DFT results

| Crystal | Symmetry | System | Method | Result |
|---|---|---|---|---|
| SeTe | C2/m, monoclinic | biaxial ε∥ = +2%, (001) plane | r2SCAN+D3(BJ) | longest distance from Te to its first shell of neighbours 3.041 Å; strain normal to the (001) plane -3.113 % |
| Cd2Hg2Te3S | P1, triclinic | uniaxial strain ε = -1% along [001] | HSE06 | longest distance from Te to its first shell of neighbours 2.852 Å; mean transverse strain 0.382 % |
| W2MoS4Te2 | Cm, monoclinic | uniaxial strain ε = -1% along [010] | r2SCAN+D3(BJ) | longest distance from Te to its first shell of neighbours 2.720 Å; mean transverse strain 0.220 % |
| Sc2S2Te | Immm, orthorhombic | biaxial ε∥ = +1.5%, (001) plane | HSE06 | longest distance from Te to its first shell of neighbours 2.914 Å; strain normal to the (001) plane -1.146 % |
| Ag2GeTe3 | Cmc2_1, orthorhombic | biaxial ε∥ = -4.5%, (100) plane | HSE06 | longest distance from Te to its first shell of neighbours 2.817 Å; strain normal to the (100) plane 4.815 % |
| Sn3Mg2Se2Te3 | Immm, orthorhombic | biaxial ε∥ = -1.5%, (001) plane | HSE06 | longest distance from Te to its first shell of neighbours 3.178 Å; strain normal to the (001) plane 0.966 % |
| GaSb3S3Te3 | Pm, monoclinic | uniaxial strain ε = -1% along [010] | r2SCAN+D3(BJ) | longest distance from Te to its first shell of neighbours 3.472 Å; mean transverse strain 0.342 % |
| monoclinic molybdenum ditelluride | - | at 1 gigapascals | r2SCAN+D3(BJ) | longest distance from Te to its first shell of neighbours 2.814 Å; change in volume -3.021 % |
| C12H10P2Te2 | P1, triclinic | at 2 gigapascals | rVV10 | longest distance from Te to its first shell of neighbours 2.141 Å; change in volume -10.65 % |
| Cs4Li3AgTi2Te8 | C2 | +2% biaxial strain in the (001) plane | r²SCAN | longest distance from Te to its first shell of neighbours 2.839 Å; strain normal to the (001) plane -1.660 % |
| Pb2Mg6Se4Te3S | Fmm2, orthorhombic | biaxial ε∥ = -1%, (001) plane | HSE06 | longest distance from Te to its first shell of neighbours 3.059 Å; strain normal to the (001) plane 1.316 % |
| Zn4HgSeTe4 | P1, triclinic | biaxial ε∥ = +1.6%, (001) plane | HSE06 | longest distance from Te to its first shell of neighbours 2.838 Å; strain normal to the (001) plane -1.464 % |